We ran GGA-PBEsol on a (110) slab of tetragonal FePt8 (I4/mmm) (thickness t = 11.7 Å) and found that its density of states within about 0.2 eV of the Fermi level is 1.080 states/eV per atom, its spin polarisation near the Fermi level is -0.15 % and its largest spin moment on one atom is 3.283 μB.
We ran HSE03 on hexagonal MgSc2B6 (P6/mmm) and found that its density of states within about 0.4 eV of the Fermi level is 0.165 states/eV per atom.
We ran HSE on monoclinic CuBiO2 (C2/m) and found that its shortest distance between two atoms is 1.818 Å.
We ran HSE on palladium at the aluminum position (next to 6 Al and 6 Co) in hexagonal Co2Al5 (P63/mmc) (1 in every 20 substituted) and found that its substitution energy is 0.41 eV.